- reaction RhCp(CO)2* + O* → Rh(cyclo[CCHCHCHCH])(CO)2* + OH* on Rh(100): harmonic transition-state theory on r²SCAN+rVV10//rev-vdW-DF2 (remark: the same calculation in rev-vdW-DF2 missed its lab check on barriers; an adsorbate's ring lies on the surface, and has nearly left its metal) log10 of the forward rate constant in s⁻¹ (200 °C, per site at unit coverages) -1.8, log10 of the forward rate constant in s⁻¹ (300 °C, per site at unit coverages) 0.8, log10 of the forward rate constant in s⁻¹ (400 °C, per site at unit coverages) 2.6, log10 of the backward rate constant in s⁻¹ (300 °C, per site at unit coverages) -4.7
- CH2CO* dissociation to CH2C* + O* at the (100) surface of iridium: harmonic transition-state theory on RPBE//rev-vdW-DF2 log10 of the forward rate constant in s⁻¹ (200 °C) 4.8, log10 of the forward rate constant in s⁻¹ (300 °C) 6.3, log10 of the forward rate constant in s⁻¹ (400 °C) 7.3, log10 of the backward rate constant in s⁻¹ (300 °C, per site at unit coverages) 6.4, log10 of the reaction probability per collision from the gas (300 °C) -1.0
- reaction Hf(CH3O)(MeCp)2(CH3)(NH2)* → Hf(CH3O)(MeCp)2(CH3)* + NH2* on Hf/N-terminated HfN(100): harmonic transition-state theory on rev-vdW-DF2 (remark: this method missed its lab check on barriers) log10 of the forward rate constant in s⁻¹ (200 °C) 0.6, log10 of the forward rate constant in s⁻¹ (300 °C) 2.7, log10 of the forward rate constant in s⁻¹ (400 °C) 4.1, log10 of the backward rate constant in s⁻¹ (300 °C, per site at unit coverages) -1.2
- decomposition of *CH3OH to *CH3 and *OH on CO-modified Ru(0001) (CO coverage 5.9 nm⁻²), surface cell area 1.02 nm²: harmonic transition-state theory on rev-vdW-DF2 (remark: this method missed its lab check on clean surfaces' barriers) log10 of the forward rate constant in s⁻¹ (200 °C) -4.3, log10 of the forward rate constant in s⁻¹ (300 °C) -1.1, log10 of the forward rate constant in s⁻¹ (400 °C) 1.1, log10 of the backward rate constant in s⁻¹ (300 °C, per site at unit coverages) -8.8, log10 of the reaction probability per collision from the gas (300 °C, if the layer doesn't block it) -9.2
- reaction Cu(hfac)(cod)* → Cu(CF3C(O)CC(CF3)O)(cod)* + H* on Al-terminated θ-CuAl2(001) precovered with 15.9 Al per nm², 1.83 nm² cell, cod: 1,5-cyclooctadiene, hfac: hexafluoroacetylacetonate: harmonic transition-state theory on optB88-vdW//rev-vdW-DF2 (remark: the same calculation in rev-vdW-DF2 missed its lab check on clean surfaces' barriers; the surface itself rearranges; may be too fast, as any rise to the separated fragments isn't counted) log10 of the forward rate constant in s⁻¹ (200 °C) -10.7, log10 of the forward rate constant in s⁻¹ (300 °C) -6.6, log10 of the forward rate constant in s⁻¹ (400 °C) -3.6, log10 of the reaction probability per collision from the gas (300 °C) 0.0
- reaction Ti(N(CH3)2)2Cl2* → Ti(N(CH3)2)2Cl* + Cl* on Al-terminated Al3Ti(110) precovered with 2.9 N(CH3)2 per nm², surface cell area 1.4 nm²: harmonic transition-state theory on r²SCAN+rVV10//rev-vdW-DF2 (remark: the same calculation in rev-vdW-DF2 missed its lab check on clean surfaces' barriers; the layer rearranges into a higher form than its reference, and a lower one may exist; the barrier may be too high, as the path starts above the reactants' lowest state; may include the slab's own magnetism; the program warned about an electronic state; may be too fast, as any rise to the separated fragments isn't counted) log10 of the forward rate constant in s⁻¹ (200 °C) 5.7, log10 of the forward rate constant in s⁻¹ (300 °C) 6.8, log10 of the forward rate constant in s⁻¹ (400 °C) 7.5
- reaction Ni(EtCp)* → Ni(cyclo[C(CHCH3)CHCHCHCH])* + H* on Al-terminated NiAl(100): harmonic transition-state theory on rev-vdW-DF2 (remark: this method missed its lab check on barriers) log10 of the forward rate constant in s⁻¹ (200 °C) 6.4, log10 of the forward rate constant in s⁻¹ (300 °C) 7.3, log10 of the forward rate constant in s⁻¹ (400 °C) 8.0, log10 of the backward rate constant in s⁻¹ (300 °C, per site at unit coverages) 4.2
- SiICH2CHCH2* → SiCH2CHCH2* + I* on the Ni/Si-terminated NiSi(010) surface (lattice parameters b < a < c): harmonic transition-state theory on RPBE//rev-vdW-DF2 log10 of the forward rate constant in s⁻¹ (200 °C) 10.2, log10 of the forward rate constant in s⁻¹ (300 °C) 10.6, log10 of the forward rate constant in s⁻¹ (400 °C) 10.8, log10 of the backward rate constant in s⁻¹ (300 °C, per site at unit coverages) 10.4
- surface reaction SiBr3Cl_ads → SiBr3_ads + Cl_ads on tetragonal MoSi2(110) terminated by both Mo and Si atoms: harmonic transition-state theory on r²SCAN+rVV10//rev-vdW-DF2 (remark: the same calculation in rev-vdW-DF2 missed its lab check on barriers; the barrier may be too low, as DFT didn't follow the whole path) log10 of the forward rate constant in s⁻¹ (200 °C) 8.0, log10 of the forward rate constant in s⁻¹ (300 °C) 8.8, log10 of the forward rate constant in s⁻¹ (400 °C) 9.3, log10 of the backward rate constant in s⁻¹ (300 °C, per site at unit coverages) 4.5, log10 of the reaction probability per collision from the gas (300 °C) 0.0
- bond-breaking step that turns adsorbed CH3Cl into adsorbed CH3 plus chlorine adatom on Al/Ru-terminated RuAl(110): harmonic transition-state theory on RPBE//rev-vdW-DF2 log10 of the forward rate constant in s⁻¹ (200 °C) 6.4, log10 of the forward rate constant in s⁻¹ (300 °C) 7.7, log10 of the forward rate constant in s⁻¹ (400 °C) 8.7, log10 of the backward rate constant in s⁻¹ (300 °C, per site at unit coverages) -0.6, log10 of the reaction probability per collision from the gas (300 °C) -7.0
- CoH(PF3)4* → CoH(PF3)3* + PF3* on Co-precovered, Si-terminated CoSi2(111) (6.1 Co/nm²), surface cell area 1.49 nm²: harmonic transition-state theory on r²SCAN+rVV10//rev-vdW-DF2 (remark: the same calculation in rev-vdW-DF2 missed its lab check on clean surfaces' barriers; may include the slab's own magnetism; an adsorbed state may be short-lived; the program warned about an electronic state; no saddle, as the path falls straight to the products; may be too fast, as any rise to the separated fragments isn't counted; further bonds break past the saddle) log10 of the forward rate constant in s⁻¹ (200 °C) 11.5, log10 of the forward rate constant in s⁻¹ (300 °C) 11.3, log10 of the forward rate constant in s⁻¹ (400 °C) 11.2
- Mo((CH3)3CN)2(N(CH3)2)2* → Mo((CH3)3CN)2(CH3NCH2)(N(CH3)2)* + H* on Mo(110) with 4.6 CN/nm² preadsorbed, surface cell area 1.75 nm²: harmonic transition-state theory on RPBE//rev-vdW-DF2 (remark: the surface itself rearranges; the layer rearranges into a higher form than its reference, and a lower one may exist; the reactant is unbound in this method, so this means little) log10 of the forward rate constant in s⁻¹ (200 °C) 8.1, log10 of the forward rate constant in s⁻¹ (300 °C) 9.0, log10 of the forward rate constant in s⁻¹ (400 °C) 9.7
- cyclo[CCCHCHCH]* → CHCHCHCC* on Al-terminated Ni2Al3(10-11): harmonic transition-state theory on rev-vdW-DF2 (remark: this method missed its lab check on barriers) log10 of the forward rate constant in s⁻¹ (200 °C) -7.7, log10 of the forward rate constant in s⁻¹ (300 °C) -4.1, log10 of the forward rate constant in s⁻¹ (400 °C) -1.5, log10 of the backward rate constant in s⁻¹ (300 °C) 0.6
- surface reaction SiH3Cl* → SiH3* + Cl* on silicon-terminated NbSi2(10-12) precovered with 7.8 CH3O/nm², surface cell area 1.53 nm²: harmonic transition-state theory on RPBE//rev-vdW-DF2 (remark: the surface itself rearranges; an adsorbed state may be short-lived; it may split as it lands; the saddle has no imaginary mode on a rigid slab; the layer rearranges into a higher form than its reference, and a lower one may exist; the barrier may be too low, as DFT didn't follow the whole path; the reactant is unbound in this method, so this means little) log10 of the forward rate constant in s⁻¹ (200 °C) -21.1, log10 of the forward rate constant in s⁻¹ (300 °C) -15.7, log10 of the forward rate constant in s⁻¹ (400 °C) -11.9
- reaction TiF4* + H* → TiF3* + HF* on the Si/Ti-terminated Ti5Si3(0001) surface: harmonic transition-state theory on RPBE//rev-vdW-DF2 (remark: the program warned about an electronic state) log10 of the forward rate constant in s⁻¹ (200 °C, per site at unit coverages) -15.1, log10 of the forward rate constant in s⁻¹ (300 °C, per site at unit coverages) -10.2, log10 of the forward rate constant in s⁻¹ (400 °C, per site at unit coverages) -6.7, log10 of the backward rate constant in s⁻¹ (300 °C, per site at unit coverages) 5.8
- the reaction CHCC* → CCC* + H* on Al/Cu-terminated η2-CuAl(001) (axes b < c < a): harmonic transition-state theory on rev-vdW-DF2 (remark: this method missed its lab check on barriers) log10 of the forward rate constant in s⁻¹ (200 °C) -8.5, log10 of the forward rate constant in s⁻¹ (300 °C) -4.7, log10 of the forward rate constant in s⁻¹ (400 °C) -2.0, log10 of the backward rate constant in s⁻¹ (300 °C, per site at unit coverages) 6.3
- reaction ZrCl2* → ZrCl* + Cl* on Al-terminated D023-ZrAl3(110): harmonic transition-state theory on RPBE//rev-vdW-DF2 log10 of the forward rate constant in s⁻¹ (200 °C) 5.7, log10 of the forward rate constant in s⁻¹ (300 °C) 6.9, log10 of the forward rate constant in s⁻¹ (400 °C) 7.7, log10 of the backward rate constant in s⁻¹ (300 °C, per site at unit coverages) 7.2
- PtO(cod)* → PtO* + cod* step on the (111) facet of Pt, cod: 1,5-cyclooctadiene: harmonic transition-state theory on optB88-vdW//rev-vdW-DF2 (remark: the same calculation in rev-vdW-DF2 missed its lab check on barriers; a much lower path may exist; DFT didn't follow the whole path) log10 of the forward rate constant in s⁻¹ (200 °C) -5.4, log10 of the forward rate constant in s⁻¹ (300 °C) -2.3, log10 of the forward rate constant in s⁻¹ (400 °C) 0.0, log10 of the backward rate constant in s⁻¹ (300 °C, per site at unit coverages) 2.9
- reaction PtCl2(CO)2* → PtCl2(CO)* + CO* on Si-terminated PtSi(011) (axes b < a < c) precovered with 2.5 H per nm², surface cell area 1.58 nm²: harmonic transition-state theory on r²SCAN+rVV10//rev-vdW-DF2 (remark: the same calculation in rev-vdW-DF2 missed its lab check on clean surfaces' barriers; a pose with a barely broken bond is lower; an adsorbed state may be short-lived; it may split as it lands; a lower path, on which other bonds change too, may exist; may be too fast, as any rise to the separated fragments isn't counted) log10 of the forward rate constant in s⁻¹ (200 °C) 9.8, log10 of the forward rate constant in s⁻¹ (300 °C) 10.5, log10 of the forward rate constant in s⁻¹ (400 °C) 11.0